Computed values

Within GGA-PBE, tetragonal Ta2Si(101) (#140) (slab thickness = 3.9 Å) is found to have an average nearest-neighbor distance ⟨dNN⟩ of 2.595 angstrom, a vertical distance between the film's topmost and bottommost nuclei of 2.415 angstrom and a closest atom–atom distance of 2.521 angstrom.